DFT results

MnNi2Cu (P4/mmm) was studied in DFT (r2SCAN), where its Im ε$_{inter}$ at ħω = 3 eV equals 14 and its Im ε$_{inter}$ at ħω = 5 eV equals 8.5.

CoLa$_{2}$N$_{3}$ (Immm) was studied in DFT (r2SCAN), where its Im ε$_{inter}$ at ħω = 0.5 eV equals 2.0, its Im ε$_{inter}$ at ħω = 0.75 eV equals 3.7, its Im ε$_{inter}$ at ħω = 1 eV equals 5.9, its Im ε$_{inter}$ at ħω = 1.25 eV equals 8.2, its Im ε$_{inter}$ at ħω = 1.5 eV equals 8.4 and its Im ε$_{inter}$ at ħω = 2 eV equals 6.2.

Within r²SCAN+rVV10, PS$_{3}$Te$_{4}$Y$_{8}$ (R$\bar{3}$m) is found to have an Im ε$_{inter}$ at ħω = 0.5 eV of 57, an Im ε$_{inter}$ at ħω = 0.75 eV of 50, an Im ε$_{inter}$ at ħω = 1 eV of 14, an Im ε$_{inter}$ at ħω = 1.25 eV of 6.8, an Im ε$_{inter}$ at ħω = 1.5 eV of 6.2 and an Im ε$_{inter}$ at ħω = 2 eV of 13.

Within DFT (r2SCAN), Sr3Hf2ZrAs6 (C2/m) is found to have an Im ε$_{inter}$ at ħω = 3 eV of 5.9 and an Im ε$_{inter}$ at ħω = 5 eV of 10.

Within DFT (r2SCAN), Au$_{3}$Ca$_{2}$GeZn$_{4}$ (P$\bar{4}$m2) is found to have an Im ε$_{inter}$ at ħω = 3 eV of 6.1 and an Im ε$_{inter}$ at ħω = 5 eV of 5.5.

Within DFT (r2SCAN), Ir$_{2}$TaTiY (I$\bar{4}$m2) is found to have an Im ε$_{inter}$ at ħω = 0.5 eV of 34, an Im ε$_{inter}$ at ħω = 0.75 eV of 31, an Im ε$_{inter}$ at ħω = 1 eV of 24, an Im ε$_{inter}$ at ħω = 1.25 eV of 19, an Im ε$_{inter}$ at ħω = 1.5 eV of 23 and an Im ε$_{inter}$ at ħω = 2 eV of 15.

AuB$_{2}$Nb$_{4}$Sn (P$\bar{6}$m2) was studied in DFT (r2SCAN), where its Im ε$_{inter}$ at ħω = 3 eV equals 20 and its Im ε$_{inter}$ at ħω = 5 eV equals 13.

Within DFT (r2SCAN), Ti4NbRu5 (P4/mmm) is found to have an Im ε$_{inter}$ at ħω = 3 eV of 29 and an Im ε$_{inter}$ at ħω = 5 eV of 16.